Simulation summary

| Compound | System | Functional | Re Bader charge [e] | Re magnetic moment (Hirshfeld) [μ_B] | net magnetic moment (spin) [μ_B] | Shortest Re-O distance [Å] |
|---|---|---|---|---|---|---|
| one Re atom on free-standing graphene with a six-atom hole (one ring) whose 6 rim atoms are replaced by O | where it lands | r²SCAN+rVV10 | 0.07 | 4.98 | 5 | 3.62 |